First-principles data

Q: What does r²SCAN give for orthorhombic HfSi2GeO8 (Cmm2) (at 3 GPa)?
A: The static dielectric constant κ is 28.1.

Q: What does r²SCAN give for Sr2HfPtO6 (C2/m) (+1.5% biaxial strain in the (001) plane)?
A: The static dielectric constant κ is 19.9.

Task: estimate the r²SCAN result for rhombohedral CdSiF6 (R-3).
Answer: static dielectric constant κ 5.2

Q: What does PBEsol give for triclinic In2AlGa3P6 (P1)?
A: The static dielectric constant κ is 12.9.

Q: What does PBEsol give for rhombohedral potassium niobium oxide (R-3)?
A: The static dielectric constant κ is 11.9.
As measured, KNbO3 (Amm2) has a static permittivity of 700 (293 K, approximate value).

Task: estimate the PBEsol result for monoclinic CaZn2H3O3F3 (Cm).
Answer: static dielectric constant κ 8.7

Task: estimate the PBEsol result for Sb2O5 (Fdd2) (+2% biaxial strain in the (001) plane) (remark: doubtful).
Answer: static dielectric constant κ 10.9
In experiments on Sb2O5 (phase not stated), the static permittivity is 20 (anodic passive film on the metal).

Task: estimate the PBEsol result for tetragonal BaCu2SiS4 (I-42m) (on the lattice of SrCu2SiS4) (remark: doubtful).
Answer: static dielectric constant κ 10.7

Q: What does r²SCAN give for monoclinic Na2TiO3 (C2/c)?
A: The static dielectric constant κ is 9.5.

Task: estimate the r²SCAN result for AlN (Fm-3m) (-2.4% biaxial strain in the (001) plane).
Answer: static dielectric constant κ 18.1
Experiment gives unstrained AlN (hexagonal, P63mc) a static permittivity of 8.9 (at 1 MHz).

Task: estimate the r²SCAN result for cubic LiAg3TiSe4 (P-43m).
Answer: static dielectric constant κ 13.2

Q: What does r²SCAN give for rhombohedral LiLaTe2 (R-3m)?
A: The static dielectric constant κ is 22.3.

Task: estimate the PBEsol result for triclinic LiGaGeSeS3 (P1).
Answer: static dielectric constant κ 8.6

Q: What does r²SCAN give for orthorhombic Cs2Ag2SiC3 (Pmm2)?
A: The static dielectric constant κ is 7.1.

Q: What does r²SCAN give for tetragonal KLi2SbSe4 (I-42m)?
A: The static dielectric constant κ is 8.0.

Q: What does r²SCAN give for triclinic ordered In2STe1.5Se0.5 (P1)?
A: The static dielectric constant κ is 11.9.